formula  symmetry  case  theory  remark  net spin on the atom (in its Voronoi cell) [electrons]
4H-SiC  P6₃mc, No. 186  S_C-B_C, 4H polytype, charge 0, spin 1/2, on the hexagonal site of C and the quasi-cubic site of C, about C1 symmetry, nucleus: Si with 4 C at 1.88 to 1.89 Å, 2.72 Å from the atom with the most spin  r²SCAN on HSE06 geometries  probably depends on the cell's size  0.056
hafnium oxide (HfO₂)  Pca2₁, No. 29  Zr_Hf-Ta_Hf, charge 0, spin 1/2, about C1 symmetry, nucleus: Zr with 7 O at 2.04 to 2.28 Å, part of the defect, 3.77 Å from the atom with the most spin  r²SCAN on HSE06 geometries  the electron may be partly the host's own  0.032